Calculated properties

Cu2CdSiS2Se2 (C2), Sb substituting for Cd, 1 in 4 by PET-OMat-S+D3(BJ) (machine-learned potential) => substitution energy 2.0 eV
Sr₄PbS₅ (I4/mmm), (100) surface plane, 6.3 Å slab by GAM => ionization energy 3.7 eV